When an O2 molecule at an interstitial site in amorphous InGaZnO with an In:Ga:Zn ratio of 5:1:3 (mean of void-adjacent sites) is calculated with DD-PBE0 (remark: a learned potential made the glass; not checked against measurements, and a related check on crystals missed; the sites that gave a value needn't be typical), the transition level below conduction band (0/-2) is 0.62 eV.
We ran HSE06 hybrid DFT on O-site N in amorphous In-Ga mixed oxide ([In]:[Ga] = 1:1) (at an O site with original Ga–O bond lengths of 1.85, 1.88 and 2.04 Å) (remark: a learned potential made the glass; not checked against measurements, and a related check on crystals missed; a single hole may be bound too weakly; one site in one model) and found that its transition level below conduction band (+1/0) is 0.15 eV, its transition level below conduction band (0/-1) is 0.75 eV, its transition level above valence band (+1/0) is 2.62 eV and its transition level above valence band (0/-1) is 2.02 eV.
We ran DD-PBE0 on O vacancy in amorphous In–Ga–Zn–O with a cation ratio In:Ga:Zn of 4:1:1 (mean of the samples) (remark: a learned potential made the glass; not checked against measurements; some of its traps are shallow in r2SCAN, and may ionise in a larger cell) and found that its transition level below conduction band (+2/0, between each charge's most stable site) is -0.15 eV.
We ran HSE06 hybrid DFT on hydrogen interstitial (H_i) in amorphous In-Zn oxide with In:Zn = 5:1 (number of atoms: 174, sample index: 3) (remark: a learned potential made the glass; not checked against measurements; the RPA puts such levels lower in energy) and found that its transition level below conduction band (+1/-1, between each charge's most stable site, counting only the hydride at -1) is -1.26 eV and its transition level below conduction band (+1/-1, between each charge's most stable site) is -0.48 eV.
When the nitrogen-on-oxygen substitutional defect in InGaZnO4 (amorphous) (on a host O site, original nearest neighbours Ga (1.83 Å), Ga (1.85 Å) and Zn (1.96 Å)) is calculated with HSE06 (relaxed in HSE06) (remark: a learned potential made the glass; not checked against measurements, and a related check on crystals missed; the RPA puts such levels lower in energy; one site in one model), the transition level below conduction band (+1/-1) is 0.98 eV.
We ran r2SCAN meta-GGA on O-site N in amorphous Ga-Zn mixed oxide ([Ga]:[Zn] = 1:5) (on a host O site, original nearest neighbours Ga (1.80 Å), Ga (1.82 Å) and Zn (1.96 Å)) (remark: a learned potential made the glass; not checked against measurements, and a related check on crystals missed; the RPA puts such levels lower in energy; one site in one model; includes a lasting rearrangement of the glass) and found that its transition level below conduction band (+1/-1) is 0.92 eV.
When H interstitial in amorphous In-Ga-Zn-O (In:Ga:Zn = 2:3:1) (mean of the values at the individual sites) is calculated with HSE06 (relaxed in HSE06) (remark: a learned potential made the glass; not checked against measurements; the RPA puts such levels lower in energy; some of its traps are shallow in r2SCAN, and may ionise in a larger cell), the transition level below conduction band (+1/-1) is -0.58 eV and the transition level below conduction band (+1/-1, after any downhill hop at each charge) is -0.57 eV.
When a defect of charge +2 consisting of holes self-trapped as a peroxide in non-crystalline In2O3 (on atoms no more than a few Å from an O site at the VB top that originally had 2.03 Å, 2.07 Å and 2.07 Å bonds to In) is calculated with r2SCAN meta-GGA (remark: a learned potential made the glass; not checked against measurements, and a related check on crystals missed; one site in one model), the transition level below conduction band (+2/0) is 0.86 eV and the transition level above valence band (+2/0) is 0.23 eV.